Calculated properties

1. β-Si3N4 (P63/m): PBE0@PBE theoretical widest gap near the Fermi level 6.432 eV, theoretical gap between filled and empty levels 6.432 eV [experiment: Si3N4 (amorphous): band gap = 5.0 eV (approximate value)]
2. WMoS3Se (P3m1): PBE+D3(BJ) theoretical widest gap near the Fermi level 0.661 eV, theoretical gap between filled and empty levels 0.661 eV
3. trigonal ordered MoS$_{0.75}$Se$_{0.75}$Te$_{0.5}$ (P3m1), neutral Te on the Se site (site 1 of 3), 36-atom cell: optB88-vdW theoretical widest gap near the Fermi level 0.270 eV, theoretical gap between filled and empty levels 0.270 eV
4. chalcopyrite ZnSiP2 (I-42d), neutral Zn vacancy, 32-atom cell: HSE06 (remark: doubtful: the moment doesn't fit the electron count, so bands are partly filled on this k-mesh) theoretical widest gap near the Fermi level 1.244 eV, theoretical gap between filled and empty levels 0.000 eV, net spin moment of the cell 1.75 μB, largest spin moment on one atom 0.186 μB [experiment: undoped ZnSiP2 (I-42d): band gap = 2.14 eV (124 K, pseudodirect or indirect, weak, E perpendicular to c, possibly defect-related, absorption)]
5. rhombohedral InScZnO$_{4}$ (R3m): HSE06 theoretical widest gap near the Fermi level 3.425 eV, theoretical gap between filled and empty levels 3.425 eV
6. tetragonal ordered GaP$_{0.5}$Sb$_{0.25}$As$_{0.25}$ (I-4), neutral Ga on the As site, 40-atom cell: r²SCAN theoretical widest gap near the Fermi level 0.833 eV, theoretical gap between filled and empty levels 0.000 eV
7. OsSi (R3), Ir substituting for Os (site 2 of 2), under +1% of biaxial strain in the (111) plane, 12.5% Ir: HSEsol theoretical widest gap near the Fermi level 0.578 eV, theoretical gap between filled and empty levels 0.000 eV, net spin moment of the cell 0.988 μB, largest spin moment on one atom 0.220 μB [experiment: undoped OsSi (cubic FeSi type, P213): band gap = 0.34 eV (300 K)]
8. monoclinic YScTa$_{2}$O$_{8}$ (P2), Sc-site Zr, 1 in 4: GGA-PBE theoretical widest gap near the Fermi level 4.110 eV, theoretical gap between filled and empty levels 0.000 eV
9. WMo3S2Se6 (Cm), neutral Se vacancy (site 5 of 6), 24-atom cell: HSE06@PBE theoretical widest gap near the Fermi level 0.569 eV, theoretical gap between filled and empty levels 0.569 eV
10. trigonal Li$_{5}$AgCl$_{6}$ (P-3m1): HSE06 theoretical widest gap near the Fermi level 5.002 eV, theoretical gap between filled and empty levels 5.002 eV
11. orthorhombic ordered Mg$_{0.2}$Cd$_{0.6}$Hg$_{0.2}$Te (Imm2): HSEsol theoretical widest gap near the Fermi level 1.164 eV, theoretical gap between filled and empty levels 1.164 eV
12. monoclinic BiSb$_{3}$Se$_{2}$Te$_{4}$ (Cm), neutral Sb on the Se site (6-fold site), 30-atom cell: r2SCANh theoretical widest gap near the Fermi level 0.217 eV, theoretical gap between filled and empty levels 0.000 eV